Simulation summary

compound; system; theory; min. Co-C distance (centre to ligand) [Å]; max. central atom-ligand distance d(Co-C) [Å]; MeCp-Co-MeCp angle [degrees]
gaseous Co(MeCp)2⁻; triplet, anion of: bis(methylcyclopentadienyl)cobalt; ωB97X-D3(BJ); 2.224; 2.285; 177